Computed values

formula	system	functional	remark	shortest cell edge in the pseudocubic setting [Å]	second-longest pseudocubic lattice parameter [Å]	longest pseudocubic lattice constant [Å]
tetragonal Hf$_{0.5}$Zr$_{0.5}$O$_2$ (P42/nmc) whose O sites are 3.12% vacant, uncompensated	Hf$_{16}$Zr$_{16}$O$_{62}$ SQS supercell, one configuration, matched to the polar phase's (111) plane at 0% biaxial strain, own lowest-energy orientation	r2SCAN	not checked against measurements	5.068	5.070	5.207